Calculated properties

PET-MAD-S 1.6 (machine-learned potential) predicts that a neutral Ge monovacancy (site 1 of 4) in Sn5Ge7 (C2) (24-atom simulation cell, Sn-rich chemical potentials) has a defect formation energy of 1.4 eV.